SnWV$_6$ (space group Pm$\bar{3}$) | r²SCAN | density of states N(E) averaged over approximately E$_F$ ± 0.2 eV: 0.810 states/eV per atom
La3Zn (space group P4/mmm) | PBEsol | density of states N(E) averaged over approximately E$_F$ ± 0.2 eV: 1.212 states/eV per atom | average v$_F$: 3.427 10⁵ m/s | direction-averaged Drude plasma frequency: 4.330 eV | basal-plane Drude plasma energy ħω_p: 4.544 eV | Drude plasma frequency for light polarized along c: 3.865 eV | ρ × λ (directional average): 11.76 10⁻¹⁶ Ω m²
GaZn$_2$AlSr (space group Imm2) | HISS | density of states N(E) averaged over approximately E$_F$ ± 0.2 eV: 0.288 states/eV per atom
V4Mo (space group R-3m), at 4 GPa | TM (remark: doubtful: the cell isn't fully relaxed) | density of states N(E) averaged over approximately E$_F$ ± 0.2 eV: 1.399 states/eV per atom
merenskyite (palladium ditelluride) | LDA (VWN) | density of states N(E) averaged over approximately E$_F$ ± 0.2 eV: 0.489 states/eV per atom | average v$_F$: 6.326 10⁵ m/s
Ti$_3$S$_5$Se (space group P3m1) | PBEsol | density of states N(E) averaged over approximately E$_F$ ± 0.2 eV: 0.566 states/eV per atom
Sn2GeSi (space group Fmm2) | PBEsol | density of states N(E) averaged over approximately E$_F$ ± 0.2 eV: 0.119 states/eV per atom | G$_{Hill}$: 22.49 GPa | isotropic Young's modulus in the Voigt–Reuss–Hill (VRH) scheme: 58.74 GPa | Poisson's ratio (Voigt–Reuss–Hill average): 0.306 | H$_V$ (empirical estimate): 3.396 GPa | longitudinal sound speed in the polycrystalline material: 4.093 km s⁻¹
MoWSi$_2$C$_4$ (space group P3m1), +2% uniaxial deformation along [0001], cell otherwise fixed | r²SCAN | density of states N(E) averaged over approximately E$_F$ ± 0.2 eV: 0.397 states/eV per atom | E$_{strain}$: 7.085 meV atom⁻¹ | uniaxial stress (+ tensile, − compressive): 9.672 GPa
La4N3 (space group Pm-3m) | LAK | density of states N(E) averaged over approximately E$_F$ ± 0.2 eV: 0.307 states/eV per atom
NiYGe$_2$ (space group R$\bar{3}$m) | HSE12 | density of states N(E) averaged over approximately E$_F$ ± 0.2 eV: 0.220 states/eV per atom | average v$_F$: 8.164 10⁵ m/s
LaNiAl4Ge2 (space group R-3m) | r²SCAN+rVV10 | density of states N(E) averaged over approximately E$_F$ ± 0.2 eV: 0.197 states/eV per atom
IrMnHf$_2$ (space group Fm$\bar{3}$m) | r²SCAN | density of states N(E) averaged over approximately E$_F$ ± 0.2 eV: 0.159 states/eV per atom
La2NiGe3 (space group Pmm2) | LDA | density of states N(E) averaged over approximately E$_F$ ± 0.2 eV: 0.441 states/eV per atom
TiRu2In (space group Fm-3m) | rSCAN | density of states N(E) averaged over approximately E$_F$ ± 0.2 eV: 0.962 states/eV per atom | average v$_F$: 2.884 10⁵ m/s
Pb2SSe2Te (space group P3m1) | rVV10 | density of states N(E) averaged over approximately E$_F$ ± 0.2 eV: 0.263 states/eV per atom
Nb$_3$TaAsSb$_3$ (space group Pmm2) | rev-vdW-DF2 | density of states N(E) averaged over approximately E$_F$ ± 0.2 eV: 0.240 states/eV per atom